Computed values

HfN (space group #225), Rh_{Hf} center / r2SCAN (remark: not checked against measurements) / solution energy of Rh relative to bulk Rh and bulk Hf 3.44 eV
hydroxylated α-Al2O3(0001), with 15.3 bridging OH per nm², band of the O-H stretch of hydrogen-bonded OH bonded to two Al (the lower in wavenumber of 2 such; one mode per cell) at the reacting site after the step O-SiMe3* + ZnEt2 → O-ZnEt* + SiMe3Et (earlier: SiMe3(NMe2) binds at O-H and loses NMe2 as HNMe2), 1.4 nm² cell / PBEsol (remark: another conformer than in r2SCAN+rVV10; the product may have lower forms) / avg. bond length (stretching bonds) 0.996 Å